Compound & Symmetry & Functional & Remark & Rb$_3$RhCl$_6$–Rb$_3$RhF$_6$ mixing energy (P$\bar{3}$m1 endmembers as reference) [meV/atom] \\
\hline
Rb$_3$RhClF$_5$ & Cm & r²SCAN & doubtful: the cell and its end members may not have kept one structure & 4.321 \\